First-principles data

DFT (r2SCAN) gives TaNb3Au6 (Amm2) a calculated density of 15.64 g/cc, a mean nearest-neighbour distance of 2.877 Å, an a-axis lattice constant of 4.108 Å, a unit-cell edge length b of 4.110 Å, a unit-cell edge length c of 20.65 Å and a mean bond length at the Nb site for 12-fold coordination of 2.898 Å.